bare Ru(0001), Cl atom (bonded to Nb) of intact adsorbed NbCl5, coverage 0.99 per nm² by r2SCAN ΔSCF on r2SCAN+rVV10 geometries (remark: its lab check passed, but had no case like this; a charge-transfer final state, so the main line may lie higher) => core-level Cl 2p3/2 binding energy (from the Fermi level, calibrated to one measured line) 197.42 eV
a-InGaZnO4 (low density, 5.53 g/cc), O atom (bonded to 3 In and 1 Ga at 2.05 to 2.21 Å), pristine structure from quench run 2 by HSE06 on r2SCAN geometries (remark: such values missed their lab check; a learned potential made the glass) => quadrupole coupling C_Q of ¹⁷O -2.09 MHz
monoclinic O2Zr, Mg_i defect by DFT-HSE06 (remark: a lower state may be missing; a further charge may be stable; this method missed its lab check) => highest stable charge 2 e, lowest stable charge 0.00 e
ZrCo3B2 (P6/mmm), r2SCAN structure by r2SCAN + Boltzmann transport with a constant relaxation time (remark: this method missed its lab check on Hall coefficients for a constant mean free path; the lattice has imaginary phonons at 295 K in one or more functionals; the mean Hall coefficient's sign depends on the scattering that is assumed; so anisotropic that a polycrystal's value can lie far from the mean) => ordinary weak-field Hall coefficient at 295 K (negative if electron-like) (field along a) 1.21 ×10⁻¹⁰ m³/C, ordinary weak-field Hall coefficient at 295 K (negative if electron-like) (field along c) -2.18 ×10⁻¹⁰ m³/C, ordinary weak-field Hall coefficient at 295 K (negative if electron-like) (averaged over directions) 0.083 ×10⁻¹⁰ m³/C
bare (100) face of MgO, surface Mg atom (bonded to 5 O; 2.2 Å below the adsorbate-free surface's top heavy atom) beside reacted SiMe3Cl (split into C3H9Si (on O) and Cl (on Mg)), surface coverage 0.71 nm⁻² by r2SCAN ΔSCF on r2SCAN+rVV10 geometries (remark: its lab check passed, but had no case like this; its calibration, in a metal, may not carry over; other products may be lower) => core-level Mg 2p3/2 binding energy (from the vacuum level of the adsorbate-free surface, calibrated to one measured line) 53.65 eV
lead film strained to the in-plane lattice constant of bare ZrN(100), 2 monolayers by r2SCAN+rVV10 => work function 3.69 eV, shortest distance from the first layer to substrate Zr 3.17 Å, Bader charge per atom of the first layer -0.23 e, magnitude of the top layer's Hirshfeld spin moment per atom 0.00 μB
polar o-Hf0.5Zr0.5O2 with 6.25% of the cations replaced by Si, film constrained in plane to the (111) net of the polar phase, biaxially strained by 0%, own lowest-energy orientation, alloy modeled by one Hf15Zr15Si2O64 SQS by DFT-r2SCAN (remark: not checked against measurements) => calculated band gap (counting any defect levels) 4.50 eV
bare W(110) slab, full inhibitor layer of imidazole (bound by imidazole → C3H3N2* + ½ H2), 6.1 molecules per nm² in a 1.48 nm² surface cell by rev-vdW-DF2//r2SCAN+rVV10 (remark: r2SCAN+rVV10 missed its lab check on layers' densities and losses) => mean reaction energy per molecule -1.62 eV, reaction energy of putting back the most weakly held molecule -1.23 eV
Al3Cu2 (P-3m1, trigonal), Al_Cu–V_Cu defect complex by DFT-PBEsol (remark: the same calculation in r2SCAN missed its lab check on diffusion in compounds) => effective formation energy (stoichiometric crystal at 300 °C) 1.43 eV
perovskite-structured SrZrO3, (001) thin film at a biaxial misfit strain of 0%, Pnma symmetry, a ≤ b in pseudocubic notation by DFT (LDA) (remark: the same calculation in r2SCAN+rVV10 missed its lab check; r2SCAN+rVV10 missed a lab check of how strain shifts anatase's soft mode) => soft-mode frequency along a 153 cm-1, soft-mode frequency along b 113 cm-1, soft-mode frequency along c 194 cm-1, soft-mode share of the ionic permittivity along a 0.16, soft-mode share of the ionic permittivity along b 0.29, soft-mode share of the ionic permittivity along c 0.21
free pair of neutral iron and lutetium atoms, lowest-energy spin-unrestricted solution found by scalar-relativistic r2SCAN (remark: spin-contaminated, so the true ground state's may differ) => net number of unpaired spins (1.8 Å apart) 1, net number of unpaired spins (2 Å apart) 1
methyl-functionalized amorphous SiO2 (model of SiOCH) with 2.8 Si-CH3/nm² and 1.4 OH/nm², reaction Ru(tmm)(CO)3 → Ru(tmm)(CO)2* + CO (Ru(tmm)(CO)3 = tricarbonyl(trimethylenemethane)ruthenium) at a full inhibitor layer of benzoic acid (bound by PhCOOH + OH* → C7H5O2* + H2O; 0.7 per nm²), slab cell with a surface area of 1.45 nm² by ωB97M-V//r2SCAN+rVV10 (remark: not checked against measurements; one patch of a glass that a learned potential made; the slab may have a lower form) => transition-state energy (relative to the separated reactants) 0.90 eV, activation barrier (from the adsorbed state) 1.55 eV, shift of the transition-state energy by the inhibitor (inhibited less uninhibited surface, each at its best site) -0.22 eV, reaction energy (from the separated reactants to the adsorbed products) 0.39 eV, reaction energy (from the separated reactants to the separated products) 0.74 eV
reaction GeOCl(g) + e⁻ → GeO(g) + Cl⁻(g) by CCSD(T)//ωB97X-D3(BJ) (remark: not checked against measurements) => thermochemical threshold energy at 0 K -2.28 eV
gaseous Mo(CO), name: carbonylmolybdenum by ωB97M-V//ωB97X-D3(BJ) => Mo 4d share of the orbital emptied by vertical ionization 63 %, C 2p share of the orbital emptied by vertical ionization 19 %, O 2p share of the orbital emptied by vertical ionization 17 %, root-mean-square radius of the orbital emptied by vertical ionization 1.6 Å
added fluorine atom in amorphous Ta2N, in one cell, at the highest saddle of the easiest endless path, with nearby atoms Ta 2.03, Ta 2.08, Ta 2.27, N 2.31 Å away, without zero-point energy by PBEsol on rescaled r2SCAN geometries (remark: not checked against measurements; a cell of the glass isn't fully settled; for H in metallic glasses such barriers are mostly above the measured ones; a learned potential made the glass) => activation energy of permeation (per atom, from F2 gas) -0.81 eV
amorphous oxide of In and Zn in the atomic ratio 1:5, Zn atom (bonded to 4 O; to 5 O without the defect; 2.36 Å from the defect) at an O vacancy holding one H (charge -1; as H on metal; the missing O was bonded to 4 Zn; nearest metals Zn at 1.8 Å, Zn at 1.9 Å, Zn at 2.4 Å, Zn at 2.6 Å and Zn at 3.2 Å) by DFT-r2SCAN (remark: not checked against measurements; a learned potential made the glass; it may ionize in a larger cell; metals trap two of the electrons, and in HSE06 such forms are almost never as stable as charge +1; without the cell's charged background, about 0.2 eV higher per unit of positive charge; with the core hole its sign may differ) => initial-state Zn 1s binding-energy shift (relative to its element's mean in the defect-free film) 0.26 eV, initial-state Zn 1s binding-energy shift (relative to the same atom without the defect) 0.47 eV
diamond cubic Si, (Al_Si + Au_Si) complex, charge -1, spin 1/2, about Cs symmetry, nucleus: Si with 3 Si at 2.32 to 2.37 Å and 1 Au at 2.40 Å, with the most spin, mean of 2 alike by PBEsol on HSE06 geometries (remark: the isotropic part lacks core polarization) => isotropic ²⁹Si hyperfine coupling a -63.5 MHz, axial ²⁹Si hyperfine coupling b (A∥ = a + 2b) -17.2 MHz
the reaction IrCl3* + AlH2* → AlH2Cl* + IrCl2* on Ir(111) by harmonic transition-state theory on optB88-vdW//rev-vdW-DF2 (remark: the same calculation in rev-vdW-DF2 missed its lab check on barriers; a bond is so stretched that an adsorbate may be little more than its pieces; no saddle, as the path falls straight to the products) => log10 of the forward rate constant in s⁻¹ (200 °C, per site at unit coverages) 10.5, log10 of the forward rate constant in s⁻¹ (300 °C, per site at unit coverages) 11.0, log10 of the forward rate constant in s⁻¹ (400 °C, per site at unit coverages) 11.3, log10 of the backward rate constant in s⁻¹ (300 °C, per site at unit coverages) -1.7
surface reaction CH3NH_ads → CH2NH_ads + H_ads on single-crystal Rh(111) by rev-vdW-DF2 => C-H distance in the transition state (breaking bond) 1.50 Å, magnitude of the transition state's imaginary frequency (rigid slab) 833 cm-1, net Bader charge on the adsorbate in the transition state -0.20 e, zero-point correction to the forward barrier -0.15 eV
β-N4Si3 (P6_3/m, hexagonal), interstitial P diffusion, path: the lowest for long-range travel along one line, charge +1 by DD-r2SCAN (remark: not checked against measurements) => migration barrier 0.25 eV
HF-covered hydroxylated monoclinic HfO2(-111) (terminal OH 2.3 nm⁻², bridging OH 2.3 nm⁻², HF 0.8 nm⁻²), A = 1.31 nm² per surface cell by r2SCAN+rVV10 => highest occupied level of the slab's upper half (relative to vacuum) -6.95 eV, lowest unoccupied level of the slab's upper half (relative to vacuum) -2.11 eV
NF3 adsorbed on bare TiN(100), coverage 0.86 per nm², intact by r2SCAN+rVV10 (remark: this method missed its lab check; the program warned about an electronic state; at best metastable, as a reacted form is lower in r2SCAN+rVV10) => adsorption energy (negative if bound) -0.51 eV
(CH3)_S in free-standing monolayer 2H-MoS2 by DFT-HSE06 => highest stable charge 1 e, lowest stable charge -1 e
bare Cu(111) slab, reaction C2H3O2* → CH3* + CO2 at a full inhibitor layer of acetic acid (bound by AcOH → C2H3O2* + ½ H2; 6.7 per nm²), slab cell with a surface area of 1.48 nm² by RPBE//r2SCAN+rVV10 (remark: r2SCAN+rVV10 missed its lab check on layers' densities and losses; the gaseous product is hardly bound there) => reaction energy (to the adsorbed products) 2.10 eV
S⁻ formation from gas-phase SbS by electron attachment with loss of atomic Sb by r2SCAN-D4//ωB97X-D3(BJ) (remark: not checked against measurements) => thermochemical threshold energy at 0 K 1.59 eV
Al_Ga with an additional F near the a-SiO2/a-InGaZnO4 interface, model 2, distance from interface 1 into the amorphous InGaZnO4: 6.4 Å by DFT-HSE06 (remark: one site in one model; the passivant doesn't stay bonded at the defect; not checked against measurements) => binding energy (positive if bound) relative to a free F atom (charge 0 before and after) 1.62 eV, binding energy (positive if bound) relative to a free F atom (Fermi level at the CBM of amorphous InGaZnO4) 3.41 eV
NW2 (I4_1/amd, tetragonal), silicon atoms randomly occupying tungsten lattice sites, 6.2 defects per 100 lattice sites, i.e. 9% of the W sublattice by DFT-PBEsol (remark: many defects may have changed form on relaxing) => density 16.5 g/cm³, volume change from the perfect crystal with as many sites (uncertain by 0.5 points or more) -0.4 %
fluorinated α-Al2O3(0001), θ(F) = 10.2 nm⁻², reaction Al* + 3 F* + 2 H(Me2amd)(g) → Al vacancy + AlF(Me2amd)2(g) + 2 HF(g) (Me2amd = N,N'-dimethylacetamidinate) at a top Al atom (originally bonded to 3 F and 3 O), 1.37 nm² supercell with the surface rebuilt by RPBE//r2SCAN+rVV10 (remark: r2SCAN+rVV10 missed its lab check on which materials etch; the starting site has a lower form; the surface has many rebuilt forms, and lower ones may exist) => overall reaction energy per atom removed 3.38 eV
a single Mo adatom on Mo(110) with Au in a quarter of its top layer by transition-state theory on RPBE with r2SCAN+rVV10's prefactor (remark: not checked against measurements; a lower route may have been missed; the adatom is metastable, as it's lower once it enters or rearranges the surface; the added element's arrangement is assumed) => rate per path of hopping in the easiest direction (25 °C) 8.7e-09 s⁻¹, rate per path of hopping in the easiest direction (100 °C) 0.00011 s⁻¹, rate per path of hopping in the easiest direction (250 °C) 5.6 s⁻¹, rate per path of hopping in the easiest direction (400 °C) 2200 s⁻¹
wurtzite AlN with Mg on 16.7% of the cation sites and Ta on 8.33% of the cation sites, (0001) film at 0% biaxial strain, one quasi-random Al36Mg8Ta4N48 cell by HSE06 on r2SCAN+rVV10 geometries (remark: this method missed its lab check) => calculated band gap (counting any defect levels) 3.17 eV
gaseous Mg(SH)2, name: bis(sulfanyl)magnesium by PBE0-D3(BJ)//ωB97X-D3(BJ) (remark: not checked against measurements) => vertical ionization energy 9.19 eV, adiabatic ionization energy 9.11 eV, vertical electron affinity 0.39 eV, adiabatic electron affinity 1.01 eV, anion vertical detachment energy 1.68 eV
a-SiO2 with OH:Si = 1:6 (Si36O75H6 cell), one He atom, at one cell's lowest site, centred 3.2 Å from the nearest atom of the undisturbed glass, closest contacts He to O 3.20 Å and He to O 3.35 Å, at rest by r2SCAN+rVV10 (remark: the glass is a bond-switching model) => Bader charge of He -0.01 e, largest displacement of an atom of the glass 0.02 Å, strain energy of the glass 0.00 eV